Within r2SCAN meta-GGA, Li3Mg2IrO6 (space group C2/m, #12) is found to have a cohesive energy with SOC of 4.73 eV per atom.
Within r²SCAN+rVV10, C18H42O2OsP2 (space group P-1, #2) is found to have a cohesive energy with SOC of 4.17 eV per atom.
Within r2SCAN meta-GGA, Mg2ZrIr (space group F-43m, #216) is found to have a cohesive energy with SOC of 4.27 eV per atom.
Within r2SCAN meta-GGA, La2Ta2O7F2 (space group C2/m, #12) is found to have a cohesive energy with SOC of 7.07 eV per atom.
Na2Ca2OsO6 (space group C2/m, #12) was studied in r2SCAN meta-GGA, where its cohesive energy with SOC equals 4.95 eV per atom.
Within r2SCAN meta-GGA, Rb2ZrW3O12 (space group C2, #5) is found to have a cohesive energy with SOC of 6.15 eV per atom.
K2TaH7 (space group C2/c) was studied in r2SCAN meta-GGA, where its cohesive energy with SOC equals 2.87 eV per atom.
Within r2SCAN meta-GGA, NaLaW2O8 (space group I-4, #82) is found to have a cohesive energy with SOC of 6.31 eV per atom.
Within r2SCAN meta-GGA, K2Os3O5Cl7 (space group C2/c, #15) is found to have a cohesive energy with SOC of 4.08 eV per atom.
Rb3IrF6 (space group C2/m, #12) was studied in r2SCAN meta-GGA, where its cohesive energy with SOC equals 3.90 eV per atom.
Within r2SCAN meta-GGA, 2H-NaTaS2 is found to have a cohesive energy with SOC of 4.98 eV per atom.
Within r2SCAN meta-GGA, HfNiSi (space group F-43m, #216) is found to have a cohesive energy with SOC of 5.93 eV per atom.